the study of a defect (r2SCAN, against HSE06's band edges) run on SrCu2O2 [I4_1/amd, no. 141], Rb_Sr finished: ΔHf of the defect at EF = E_VBM + Eg/2 in its most favorable growth limit = -0.37 eV
the study of a defect (r2SCAN, against HSE06's band edges) run on silicon(IV) oxide [Ibam, no. 72], Cu_i finished: ΔHf of the defect at EF = E_VBM + Eg/2 in its most favorable growth limit = 2.26 eV, formation energy of interstitial Cu at mid-gap, referenced to elemental Cu = 2.26 eV
the study of a defect (r2SCAN+rVV10, against HSE06's band edges) run on wurtzite aluminium arsenide, H_i finished: ΔHf of the defect at EF = E_VBM + Eg/2 in its most favorable growth limit = 1.82 eV
the study of a defect (r2SCAN, against HSE06's band edges) run on Sr3Pb2SnTe6 [C2/m, no. 12], H_i finished: ΔHf of the defect at EF = E_VBM + Eg/2 in its most favorable growth limit = 1.68 eV
the study of a defect (r2SCAN, against HSE06's band edges) run on Bi25VO40 [C2], interstitial H finished: ΔHf of the defect at EF = E_VBM + Eg/2 in its most favorable growth limit = -0.39 eV
the study of a defect (r2SCAN, against HSE06's band edges) run on monoclinic lanthanum orthovanadate, H_i finished: ΔHf of the defect at EF = E_VBM + Eg/2 in its most favorable growth limit = 0.23 eV
the study of a defect (r2SCAN, against HSE06's band edges, with one trapped carrier's self-interaction removed) run on Ag2Au3Sc5O10 [C2/m, no. 12], N_O finished: ΔHf of the defect at EF = E_VBM + Eg/2 in its most favorable growth limit = 4.21 eV
the study of a defect (r2SCAN, against HSE06's band edges) run on SrPb2NdAlTi3O12 [C2/c, no. 15], Sc_Ti finished: ΔHf of the defect at EF = E_VBM + Eg/2 in its most favorable growth limit = 0.00 eV
the study of a defect (r2SCAN+rVV10, against HSE06's band edges, with one trapped carrier's self-interaction removed) run on tantalum oxide tribromide [P4_2/mnm, no. 136], Zr_Ta finished: ΔHf of the defect at EF = E_VBM + Eg/2 in its most favorable growth limit = 1.47 eV
the study of a defect (r2SCAN, against HSE06's band edges) run on GaAlSb2 [R3m, no. 160], H_i finished: ΔHf of the defect at EF = E_VBM + Eg/2 in its most favorable growth limit = 1.93 eV
the study of a defect (r2SCAN, against HSE06's band edges) run on KBa5Po(BO3)3 [P6_3mc, no. 186], H_i finished: ΔHf of the defect at EF = E_VBM + Eg/2 in its most favorable growth limit = 1.20 eV
the study of a defect (r2SCAN, against HSE06's band edges) run on AgPHSF [P2_1/c, no. 14], Pd_Ag finished: ΔHf of the defect at EF = E_VBM + Eg/2 in its most favorable growth limit = 1.54 eV
the study of a defect (r2SCAN, against HSE06's band edges) run on CuMgZnAlS4 [I-4, no. 82], Ni_Cu finished: ΔHf of the defect at EF = E_VBM + Eg/2 in its most favorable growth limit = 0.44 eV
the study of a defect (r2SCAN, against HSE06's band edges) run on Cu2MgGeO4 [P2/c, no. 13], H_i finished: ΔHf of the defect at EF = E_VBM + Eg/2 in its most favorable growth limit = 1.65 eV
the study of a defect (r2SCAN, against HSE06's band edges) run on YBiAl2O6 [P2_1/m, no. 11], Na_i finished: ΔHf of the defect at EF = E_VBM + Eg/2 in its most favorable growth limit = 5.46 eV, formation energy of interstitial Na at mid-gap, referenced to elemental Na = 3.64 eV
the study of a defect (r2SCAN+rVV10, against HSE06's band edges) run on Tl4HfS4 [P-1, no. 2], P_S finished: ΔHf of the defect at EF = E_VBM + Eg/2 in its most favorable growth limit = 0.85 eV